The removal of one surface atom as CH4(g) on initially bare 4H-SiC(11-20) after adsorption of 18.6 H per nm² (1.07 nm² surface cell) was studied in RPBE//r2SCAN+rVV10 (remark: not checked against measurements; a rebuilt layer, which a real surface needn't reach; an upper bound), where its removal energy at the easiest site found, with any ligands taken from the surface equals 2.24 eV. Within rev-vdW-DF2//r2SCAN+rVV10, the removal of one surface atom as GeF2(g) on (2×1) Ge(100) with H on every dimer atom, one each, plus 1.6 adsorbed HF per nm² (1.28 nm² surface cell) (remark: not checked against measurements; a rebuilt layer, which a real surface needn't reach; an upper bound) is found to have a removal energy at the easiest site found, with any ligands taken from the surface of 1.81 eV.